DFT results

## CsMgBiBr6 [P312, trigonal]
WC results
calculated min. direct gap: 3.546 eV

## InAl3N4 [P3m1], +3% uniaxial strain along [0001]
hybrid DFT (HSE06) results
calculated min. direct gap: 2.247 eV

## BaZnBO3F [P-6, hexagonal], +3% biaxial strain in the (11-20) plane, other dimensions held
TASK results
calculated min. direct gap: 6.324 eV

## Al2TeSe4 [I4/m, tetragonal], +2% biaxial strain in the (001) plane, other dimensions held
hybrid DFT (HSE06) results
calculated min. direct gap: 2.649 eV

## Na3HF2 [Immm, orthorhombic], +1.6% uniaxial strain along [001]
evGW0@r2SCAN results
calculated min. direct gap: 9.607 eV

## Ba2Se3 [I41md]
HISS+SOC results
calculated min. direct gap: 1.998 eV

## ordered Mg0.4Zn0.6O [I4/mmm, tetragonal], +3% biaxial strain in the (001) plane, other dimensions held
hybrid DFT (HSE06) results
calculated min. direct gap: 3.975 eV
experiment: Mg0.4Zn0.6O (alloy, wurtzite, P63mc): optical gap 4.35 eV (film, 298 K, direct-gap plot, excitonic edge, barrier layer, optical transmittance)

## Ba2SrNP [P4/mmm]
HISS+SOC results
calculated min. direct gap: 0.751 eV
harmonic average of the effective mass of holes over crystal directions: 0.444 m_0